Computed values

CdMnTe2 in P3m1 was studied in GGA-PBE (remark: not the ground state), where its electron band mass equals 1.11 m_e.
Within GGA-PBEsol, the neutral Ti_{i} defect in titanium niobium aluminum carbide (TiNbAlC) in No. 164 (32-atom supercell, referenced to the pure elements) is found to have an E_form of 3.00 eV.
NbSe2 in P63/mmc was studied in LDA (VWN), where its average DOS within approximately ±0.2 eV of the Fermi level equals 0.924 states/eV per atom.
Within GGA-PBEsol, the neutral v_{Mo} defect in a sheet of MoTe2 (molybdenum(IV) telluride) (supercell of 36 atoms, under molybdenum-rich conditions) is found to have an E_form of 4.05 eV.
The neutral v_{Ga} defect in ordered In0.5Ga0.25Al0.25O in No. 164 (32-atom simulation cell) was studied in GGA-PBEsol (remark: doubtful: the moment doesn't fit the electron count, so bands are partly filled on this k-mesh), where its cell spin magnetic moment equals 1.503 μB and its maximum local spin moment equals 0.205 μB.
The neutral v_{Si} defect (site 3 of 5) in ordered Ge0.5Si2.5N4 in No. 6 (28-atom supercell, referenced to the pure elements) was studied in MACE-MPA-0 (machine-learned potential), where its E_form equals 10.20 eV.
Within PBE+D3(BJ), a sheet of TiSnS4 in C2/m (2 layers) is found to have a mean nearest-neighbor separation of 2.464 Å, an out-of-plane distance between the outermost atoms of 8.633 Å and a mean spacing of neighbouring layers of 5.693 Å.
The (110) surface of Co2Pd in I4/mmm (9.4 Å film) was studied in GGA-PBE, where its average DOS within approximately ±0.2 eV of the Fermi level equals 1.039 states/eV per atom, its degree of spin polarisation around E_F equals -73.44 % and its maximum local spin moment equals 2.012 μB.